DFT results

Compound & Case & Functional & Remark & Arrhenius activation energy of molecular desorption at 250 °C [eV] & log10(k_des/s⁻¹) for molecular desorption at 150 °C & log10(k_des/s⁻¹) for molecular desorption at 250 °C & log10(k_des/s⁻¹) for molecular desorption at 350 °C \\
\hline
amorphous SiO2 with 4.1 OH per nm² & (cyclopentadienyl)tris(dimethylamido)hafnium adsorbed on a full inhibitor layer of trimethoxy(propyl)silane (bound by Si(nPr)(OMe)3 + H* → SiC5H13O2* + CH4O; 2.8 per nm²), less one molecule per cell,, 1.45 nm² cell & transition-state theory on HSE06-D3(BJ)//r2SCAN+rVV10 & not checked against measurements; one patch of a glass that a learned potential made; the adsorbed precursor has a lower state, perhaps behind a barrier; the slab has a lower form; with estimated vibrations & 0.84 & 9.0 & 11.0 & 12.3 \\